Formula	Symmetry	System	Method	Remark	Result
vacancy-compensated Sb-doped Pca2₁ ZrO$_{2}$, Sb on 12.5% of cation sites and vacancies on 3.12% of O sites	-	σ = 0, single SQS configuration, Zr$_{28}$Sb$_{4}$O$_{62}$	DFT-PBEsol	not checked against measurements	mean optical permittivity 5.75
hydroxylated α-Al2O3(0001), with 15.3 bridging OH per nm²	-	reaction O-H* + Ta(NMe2)5 → O-Ta(NMe2)4* + HNMe2 (first ligand exchange), 1.37 nm² cell	RPBE//r2SCAN+rVV10	r2SCAN+rVV10 missed its lab check on barriers; includes a rearrangement after desorption	overall barrier (largest rise from any state to a later one, desorption included) 3.13 eV
amorphous SiO$_{2}$ surface with 4.1 fluorine atoms per square nanometer	-	etch step (*O)2SiF2 + CF3(g) → (*O)SiF2(CF3) + *O• (CF3• breaking the Si-O back bond, from the Si side), starting coordination of one Si at the site: 2 F at 1.56, 1.58 Å + 2 O at 1.60, 1.61 Å, scissile bond 1.61 Å, A$_{cell}$ = 1.45 nm²	HSE06-D3(BJ)//r2SCAN+rVV10	this method missed its lab check on barriers; a lower path may exist; one patch of a glass that a learned potential made; one site of one small amorphous model; semilocal DFT tends to lower or remove radicals' barriers; the surface is metastable, as it has a lower form	activation barrier (from the adsorbed state) 2.83 eV; transition-state energy (relative to the separated reactants) 2.73 eV; reverse barrier 0.11 eV; overall barrier (largest rise from any state to a later one) 2.83 eV
reaction CH2N* → HCN* + H* on Si-terminated ZrSi2(021) (axes c < a < b)	-	-	optB88-vdW//rev-vdW-DF2	not checked against measurements	reaction energy (each species adsorbed separately) 0.20 eV
isolated neutral Ti–Sr atom pair	-	energy: CM frame, scattering: classical, potential: repulsive part, state: lowest found	scalar-relativistic r2SCAN	not checked against measurements	momentum-transfer cross section (at 100 eV) 4.13 Å²; momentum-transfer cross section (at 300 eV) 2.50 Å²; momentum-transfer cross section (at 1000 eV) 1.29 Å²; momentum-transfer cross section (at 3000 eV) 0.627 Å²
Mo(110)-(2×1)-O (θ = 1/2, 3-fold hollow sites)	-	O atom (bonded to C, and to Mo of the surface) of intact adsorbed RuCpEt(CO)2, coverage 0.89 × 10¹⁴ cm⁻²	r2SCAN+rVV10	-	bond length O-C 1.24 Å; bond length O-Mo (to the surface) 2.20 Å; height above the adsorbate-free surface's top heavy atom 1.1 Å
the gas-phase reaction GaH2(nPr) → GaH3 + propene	-	-	transition-state theory on CCSD(T)//PBE0-D3(BJ)	not checked against measurements	log10 of the high-pressure rate constant in s⁻¹ (200 °C) -1.4; log10 of the high-pressure rate constant in s⁻¹ (300 °C) 1.1; log10 of the high-pressure rate constant in s⁻¹ (400 °C) 2.8
(001)-oriented polar orthorhombic HfO$_{2}$ (space group Pca2_1) between short-circuited nitrogen-terminated TaN(111) electrodes	-	8 cation layers, rock-salt TaN strained to match the film, abrupt interfaces, single domain, polarization referenced to cubic fluorite	LDA on r2SCAN+rVV10 geometries	not checked against measurements; an electrode reconstructed	out-of-plane electric field in the film (negative if it opposes the polarization) 8.0 MV/cm
aqueous CH6N⁺	-	singlet; ligand, in any protonation state: methylamine	ωB97M-V/SMD//B3LYP-D4 with no outer waters	-	intrinsic atomic orbital charge on the most negative donor atom -0.46 e; intrinsic atomic orbital charge on the most positive H 0.388 e
gaseous Si(OH)3(NHC6H5)	-	-	ωB97X-D3(BJ)	-	dipole moment 0.90 D
hydroxylated monoclinic HfO$_{2}$(001) surface (7.6 bridging OH/nm²)	-	Ta atom (in Cl4Ta; bonded to 4 Cl, and to 2 O of the surface) of the adsorbed product of the step O-H* + TaCl5 → O-TaCl4* + HCl, coverage 0.95 × 10¹⁴ cm⁻²	r2SCAN ΔSCF on r2SCAN+rVV10 geometries	not checked against measurements; the product may have lower forms; less sure for a transition metal in a compound	core-level Ta 4f7/2 binding-energy shift (relative to Ta bonded to 5 Cl in gaseous TaCl5) -2.20 eV; initial-state part of the Ta 4f7/2 shift (relative to Ta bonded to 5 Cl in gaseous TaCl5) -1.06 eV; final-state (screening) part of the Ta 4f7/2 shift (relative to Ta bonded to 5 Cl in gaseous TaCl5) -1.14 eV
gas-phase dissociation SnCl3(OEt) → SnCl2(OEt) + Cl	-	-	r2SCAN-D4//ωB97X-D3(BJ)	not checked against measurements	bond dissociation energy at 0 K 3.48 eV
wurtzite AlN co-doped with Zn (8.33% of cation sites) and Si (8.33% of cation sites)	-	(0001) thin film under -1% biaxial strain, one quasirandom Al$_{40}$Zn$_{4}$Si$_{4}$N$_{48}$ supercell	DFT-r2SCAN	the same calculation in r2SCAN+rVV10 missed its lab check	optical permittivity perpendicular to c 4.29; optical permittivity along c 4.53
N on O's site in amorphous In-Ga-Zn oxide (In:Ga:Zn = 5:1:6)	-	at an O site originally bonded to Ga at 1.82 Å, In at 2.15 Å, In at 2.16 Å	DFT-HSE06	a learned potential made the glass; not checked against measurements, and a related check on crystals missed; a single hole may be bound too weakly; one site in one model; may include the glass's own relaxation	effective correlation energy U -0.13 eV
gaseous AlF2Br	-	name: bromodifluoroaluminium	r2SCAN-D4//ωB97X-D3(BJ)	-	adiabatic ionization energy 11.27 eV
BH$_{2}$N(C(CH$_{3}$)(NCH$_{3}$))(CH$_{3}$) surface species on nickel (111)	-	-	optB88-vdW//rev-vdW-DF2	the same calculation in rev-vdW-DF2 missed its lab check	adsorption energy (negative if bound) -2.31 eV; formation energy (against BH3(g), NH3(g), CH4(g) and H2(g)) 0.78 eV
gaseous WCl4	-	-	PBE0-D3(BJ)//ωB97X-D3(BJ)	the singlet is spin-contaminated, so the true gap may be twice this; strong spin-orbit coupling is left out	energy of the singlet relative to the triplet 33.1 kJ/mol
amorphous Ga-Zn oxide (Ga:Zn = 5:1)	-	Ga atom (neighbours O at 1.86, 1.86, 1.88 and 1.89 Å; nearest metal Ga at 3.09 Å; 4.24 Å from the defect) at an O vacancy (charge +1; the missing O was bonded to 2 Ga and 2 Zn; nearest metals Ga at 1.8 Å, Zn at 2.0 Å, Zn at 2.2 Å, Ga at 2.3 Å and Ga at 3.2 Å)	DFT-r2SCAN	a learned potential made the glass; this form is never the stable one in HSE06	net s spin on the atom (in its PAW sphere) 0.004 electrons; net p spin on the atom (in its PAW sphere) 0.002 electrons; net d spin on the atom (in its PAW sphere) 0.001 electrons
tetragonal (P42/nmc) HfO2 with Si on 6.25% of the cation sites	-	clamped to the polar phase's (001) plane at -1% biaxial strain, in its own lowest orientation, one quasi-random Hf30Si2O64 cell	DFT (LDA)	the same calculation in r2SCAN+rVV10 missed its lab check; the tetragonal cell is distorted, and is tetragonal only on average	mean static permittivity (at fixed strain) 30.8; static permittivity normal to the film (at fixed strain, with its fourfold axis in the film's plane) 33.4; lowest principal static permittivity (at fixed strain) 19.0; middle principal static permittivity (at fixed strain) 33.3; highest principal static permittivity (at fixed strain) 40.2
gas-phase fragmentation of GeOF⁺ to F⁺ and neutral GeO	-	-	ωB97M-V//ωB97X-D3(BJ)	not checked against measurements	dissociation energy at 0 K 9.66 eV
surface reaction CH$_{3}$CH$_{2}$CH$_{2}$_ads → CH$_{3}$CHCH$_{2}$_ads + H_ads on single-crystal Ru(10$\bar{1}$1)	-	-	harmonic transition-state theory on r2SCAN+rVV10//rev-vdW-DF2	the same calculation in rev-vdW-DF2 missed its lab check on barriers	log10 of the forward rate constant in s⁻¹ (200 °C) 11.9; log10 of the forward rate constant in s⁻¹ (300 °C) 12.1; log10 of the forward rate constant in s⁻¹ (400 °C) 12.2; log10 of the backward rate constant in s⁻¹ (300 °C, per site at unit coverages) 6.4
wurtzite AlN	P63mc	interstitial N, charge -2, spin 1/2, about Cs symmetry, nucleus: Al with 4 N at 1.75 to 1.92 Å, 1.75 Å from the atom with the most spin	DFT-HSE06	this charge is never the stable one	quadrupole coupling eQVzz/h of ²⁷Al -10.1 MHz; field-gradient asymmetry η 0.66; net spin on the atom (in its Voronoi cell) 0.002 electrons; net s spin on the atom (in its PAW sphere) -0.002 electrons; net d spin on the atom (in its PAW sphere) 0.005 electrons
random zinc-blende Ga0.75Al0.25As alloy	-	-	DFT-r2SCAN	-	lattice constant a 5.672 Å; mean Al-As bond length 2.456 Å; mean As-Ga bond length 2.456 Å
Hg(NO$_{3}$)(H$_{2}$O)$_{5}$⁺ (aq)	-	octahedral, singlet, ligand bound by 1 O; ligand, in any protonation state: nitrate	ωB97M-V/SMD//B3LYP-D4 with no outer waters	-	Wiberg bond order from Hg to the ligand's O 0.08; lowest Wiberg bond order from Hg to water 0.12; highest Wiberg bond order from Hg to water 0.16
Ca-substituted perovskite SrTiO$_{3}$ (4 Ca on Sr sites per 8 formula units)	-	(001)-oriented film, +1% biaxial epitaxial strain, one SQS supercell, Pm symmetry, a$_{pc}$ ≤ b$_{pc}$	PBEsol on r2SCAN+rVV10 geometries	not checked against measurements; for one orientation of the dopants	mean Born effective charge of Ti along a 5.80 e; mean Born effective charge of Ti along b 6.46 e; mean Born effective charge of Ti along c 6.84 e; mean Born effective charge of O along a -2.79 e; mean Born effective charge of O along b -3.01 e; mean Born effective charge of O along c -3.12 e
NbSi$_{2}$(10$\bar{1}$2) slab with one Ag atom substituted at the Nb site 3.3 Å below its Si-terminated surface	-	-	rev-vdW-DF2	this method missed its lab check on pure metals	substitution energy (Ag taken from solid Ag, Nb returned to solid Nb) 3.15 eV; segregation energy (from the like site 4.1 Å deep, negative if this site is favored) -0.35 eV
diamond cubic silicon	#227	(H$_{\mathrm{i}}$ + Au$_{\mathrm{Si}}$) complex, charge 0, spin 1, about Cs symmetry, nucleus: H with 1 Si at 1.69 Å and 1 Au at 1.71 Å, part of the defect, 1.71 Å from the atom with the most spin	PBEsol on HSE06 geometries	the ground state is unsure	isotropic ¹H hyperfine coupling a -5.87 MHz; axial ¹H hyperfine coupling b (A∥ = a + 2b) 1.08 MHz; net spin on the atom (in its Voronoi cell) 0.045 electrons
amorphous Al$_{2}$O$_{3}$ on an amorphous SiO$_{2}$ substrate	-	Si atom (bonded to 4 O at 1.59 to 1.65 Å; 3.5 Å from the defect's centre; 2.2 Å into the amorphous SiO2 from the interface) at an O vacancy (charge 0; 1.2 Å into the amorphous Al2O3 from the interface) in a stack	DFT-HSE06	one small model of the interface	intrinsic-atomic-orbital (IAO) charge of Si (ground state) 1.83 e
hexagonal boron nitride	-	O$_{\mathrm{N}}$ defect, at the measured lattice, charge 0, spin 1/2, about Cs symmetry, nucleus: N with 3 B at 1.43 to 1.46 Å, 2.91 Å from the atom with the most spin, mean of 2 alike	DFT-HSE06	-	isotropic ¹⁴N hyperfine coupling a 0.74 MHz; axial ¹⁴N hyperfine coupling b (A∥ = a + 2b) 0.13 MHz; quadrupole coupling eQVzz/h of ¹⁴N 0.34 MHz; field-gradient asymmetry η 0.74; net spin on the atom (in its Voronoi cell) 0.003 electrons
Ga$_{0.75}$Sc$_{0.25}$N (wurtzite), Lu content 12.5% of cation sites	-	fully relaxed, one Ga$_{30}$Sc$_{12}$Lu$_{6}$N$_{48}$ SQS, lowest unconstrained polarization switching pathway found for 48 f.u.	DFT-r2SCAN	not checked against measurements	switching barrier 71.0 meV per formula unit
LuPtAs	#194	relaxed using the r2SCAN functional	HSE06 + Boltzmann transport with a constant mean free path	the same calculation in r2SCAN missed its lab check; so anisotropic that a polycrystal's value can lie far from the mean	apparent carrier density from the size of the mean Hall coefficient at 295 K 1.61 ×10²² cm⁻³; Hall mobility at 295 K per nm of mean free path 1.31 cm²/(V s)
organosilicate glass (SiCOH) with one methyl group to each Si (modelled as Si22C22O33H66)	-	reaction Si-CH3 + H2O → Si-OH + CH4 of one molecule with one Si-CH3 bond, at one 1.84 Å bond picked as typical, with the attacked Si bonded to 3 O and 1 C, and the leaving C to 3 H and 1 Si at angles of 111°, 111° and 111° to the bond	rev-vdW-DF2 on r2SCAN+rVV10 geometries	barely checked against measurements; the glass is a bond-switching model; probably about 0.2 eV too low, to judge by coupled cluster on molecules	transition-state energy (relative to the free gas and the empty glass) 1.74 eV; activation barrier (from the molecule's lowest state beside the bond) 2.27 eV